Simulation summary

We ran transition-state theory on optB88-vdW//r2SCAN+rVV10 (no better than guessing on published processes) on the initial uptake of dichlorobis(cyclopentadienyl)hafnium after the inhibitor acetylacetone (enol) (100 Pa; a layer with a one-molecule gap in each cell wherever it stays) on bare W(110) as against amorphous SiO₂ with 4.1 × 10¹⁴ OH/cm² (P_prec = 10 Pa) (remark: r2SCAN+rVV10 missed its lab check on sticking probabilities; first steps on ideal surfaces, not a film's selectivity; one patch of a glass that a learned potential made; the limits are for a further step that takes 1 s or no time; the reference surface relaxed to a lower form; the slab has a lower form; this approach missed its lab check on selectivity; uptake on SiO2 may be too low; uptake on W(110) may be too high) and found that its lower limit of log10 of the uptake-rate ratio W(110)/SiO₂ at 150 °C is 0.0 and its upper limit of log10 of the uptake rate on W(110) over that on SiO₂ at 150 °C is 1.1.